According to r2SCAN+rVV10, trigonal TlSrLaCl<sub>6</sub> (P-31c) has a nearest neighbours (La–Cl) of 2.80 Å, a nearest neighbours (Sr–Cl) of 2.89 Å and a nearest neighbours (Tl–Cl) of 3.18 Å.
At the r2SCAN+rVV10 level, GdCCl (C2/m) shows a nearest neighbours (C–C) of 1.33 Å, a nearest neighbours (Gd–C) of 2.34 Å and a nearest neighbours (Gd–Cl) of 2.76 Å.